First-principles data

r2SCAN+SOC run on WCaO₄ (space group P2₁/c) finished: spin-splitting energy ΔE (VB) = 0.00 meV, valence-band spin-splitting coefficient α = 0.00 eV Å, spin splitting of the conduction band = 0.00 meV, linear spin-splitting coefficient of the conduction band = 0.00 eV Å
r2SCAN meta-GGA run on CrAg₂O₄ (space group Fd3̄m) finished: average Bader charge of Ag = 0.80 e, average Bader charge of Cr = 2.17 e, average Bader charge of O = -0.94 e
r2SCAN+SOC run on C₁₆H₂₆NiO₂S₄ (space group P1̄) finished: spin-splitting energy ΔE (VB) = 0.00 meV, valence-band spin-splitting coefficient α = 0.00 eV Å, spin splitting of the conduction band = 0.00 meV, linear spin-splitting coefficient of the conduction band = 0.00 eV Å
r2SCAN+U run on Fe₂BiCeO₆ (space group Pc) finished: mean atomic volume = 12.1 Å^3/atom
r2SCAN meta-GGA run on Zn₆Cu₂Ir (space group P3̄m1) finished: Im ε_inter at ħω = 3 eV = 11, Im ε_inter at ħω = 5 eV = 7.8
r2SCAN meta-GGA run on Zn₂FeCaH₈ (space group P3̄) finished: conduction-band effective mass parallel to the ab plane = 1.2 m₀, effective mass of electrons along the crystallographic c axis = 0.54 m₀
r2SCAN meta-GGA run on HfNiZn (space group P-62m) finished: dNN(Ni–Zn) = 2.43 Å, dNN(Hf–Ni) = 2.67 Å
r2SCAN+rVV10 run on SnSr₃N (space group P1̄) finished: mean atomic volume = 29.7 Å^3/atom